Simulation summary

Compound	Symmetry	Case	Method	Remark	Result
Fe5GaGe2 (iron gallium germanide)	I4/mmm, no. 139	-	DFT-r2SCAN	-	electronic density of states near the Fermi level (within about 0.4 eV) 0.775 states/eV per atom; spin polarisation of the electronic states near the Fermi level -50.24 %; largest atomic spin magnetic moment 2.666 μB
Sr2ZnGa4Ge3 (strontium zinc gallium germanide)	P-4m2, no. 115	-	r²SCAN+SOC	-	electronic density of states near the Fermi level (within about 0.4 eV) 0.251 states/eV per atom
intermetallic ZrNiAl	P-62m, no. 189	-	DFT (LDA)	-	electronic density of states near the Fermi level (within about 0.4 eV) 0.576 states/eV per atom
Pt6Cu5As (platinum copper arsenide)	Immm, no. 71	-	BEEF-vdW	-	electronic density of states near the Fermi level (within about 0.4 eV) 0.448 states/eV per atom
intermetallic Co7Ag	Cm, no. 8	-	DFT-PBEsol	-	electronic density of states near the Fermi level (within about 0.4 eV) 0.988 states/eV per atom; spin polarisation of the electronic states near the Fermi level -60.91 %; largest atomic spin magnetic moment 1.681 μB
intermetallic Hf6TiMnPd4	I4mm, no. 107	-	SOGGA	not the ground state	electronic density of states near the Fermi level (within about 0.4 eV) 0.829 states/eV per atom; spin polarisation of the electronic states near the Fermi level 12.63 %; largest atomic spin magnetic moment 3.306 μB
PdZn2F6 (palladium zinc fluoride)	P-31m, no. 162	H(i)^{×}, 27-atom supercell	DFT-PBEsol	doubtful: a missing or small moment may come from starting with too little spin, or none	electronic density of states near the Fermi level (within about 0.4 eV) 0.547 states/eV per atom
Mg2HfZrRh4	P4/mmm	-	optB88-vdW	-	electronic density of states near the Fermi level (within about 0.4 eV) 0.338 states/eV per atom
intermetallic NbPt6Sn	P4/mmm, no. 123	-	r²SCAN+D3(BJ)-ATM	-	electronic density of states near the Fermi level (within about 0.4 eV) 0.570 states/eV per atom
Sr3Cu2Zn2As4 (strontium copper zinc arsenide)	P-3m1, no. 164	-	DFT-HSE06	-	electronic density of states near the Fermi level (within about 0.4 eV) 0.010 states/eV per atom
CoRh4	I4/m	-	DFT-PBEsol	-	electronic density of states near the Fermi level (within about 0.4 eV) 1.407 states/eV per atom; spin polarisation of the electronic states near the Fermi level -2.08 %; largest atomic spin magnetic moment 1.575 μB
Au2Cu2Sn	I4mm	Cd substituting for Au (10-fold site), 1 in 10	HSE12	-	electronic density of states near the Fermi level (within about 0.4 eV) 0.232 states/eV per atom
TiMo5Pt2	P-4m2	neutral H interstitial, 32-atom cell	HISS	-	electronic density of states near the Fermi level (within about 0.4 eV) 0.711 states/eV per atom
intermetallic ReIr4	I4/m, no. 87	-	TASK	-	electronic density of states near the Fermi level (within about 0.4 eV) 0.802 states/eV per atom
Ti2PdZn	I4/mmm	-	WC	-	electronic density of states near the Fermi level (within about 0.4 eV) 1.146 states/eV per atom
Ca2Au2PSb	P3m1, no. 156	-	DFT-r2SCAN	doubtful	electronic density of states near the Fermi level (within about 0.4 eV) 0.222 states/eV per atom